Calculated properties

When BiNbO₄ (C2/c) is calculated with r²SCAN, the mean energy of the longitudinal polar phonons is 60 meV.
We ran r²SCAN, of the electrons alone, at long wavelengths on Na₆As₂S₇ (R3) and found that its refractive index is 2.016 and its birefringence is 0.116.
When Hg₃V₂O₈ (P1̄) is calculated with r²SCAN+rVV10, the formation energy is -1.6 eV/atom.
When CdSn₉Sb₂O₂₄ (P2) is calculated with r²SCAN, the density is 6.99 g/cm³, the energy above competing phases is 29 meV/atom and the cohesive energy is 4.64 eV/atom.
When Ba2ZnO2Br2 (C2/m) is calculated with an optimally tuned hybrid with spin-orbit coupling, the computed band gap is 6.1 eV.
When Sr₂ScAsO₆ (I4/m) (window: 50 125) is calculated with GGA-PBEsol, the strongest Raman line between 50 and 125 cm⁻¹ is 95 cm⁻¹, the scattering efficiency of the strongest Raman line between 50 and 125 cm⁻¹ is 34.7 10⁻⁹ per cm and steradian, the scattering efficiency of all the Raman lines between 50 and 125 cm⁻¹, longitudinal ones aside is 34.7 10⁻⁹ per cm and steradian, the share of the strongest Raman line between 50 and 125 cm⁻¹ in the spectrum's area is 10 % and the highest vibration at Γ, without the longitudinal shift is 791 cm⁻¹.
When CaFe2As2 (I4/mmm) is calculated with r²SCAN, the largest atomic moment is 2.80 μB, the magnetisation is 0.00 T, the size of the spin polarisation at Fermi level is 0.0 % and the lead of parallel spins over the best other order is -141 meV per magnetic atom. Experimentally, it has an ordered moment of 0.8 μB (for Fe).
We ran r²SCAN on KAlH₄ (Ama2) and found that its density is 1.27 g/cm³ and its cohesive energy is 2.55 eV/atom. In the lab, KAlH4 (phase not stated) shows a density of 1.28 g/cm³ (experimental density, tetragonal).